Computed values

* InAg2AsTe4 in I-4, tetragonal: r²SCAN+rVV10 distance to the next valence band 0.53 eV
* C7H16F3NO3S in P-1, triclinic: r²SCAN+rVV10 distance to the next valence band 0.07 eV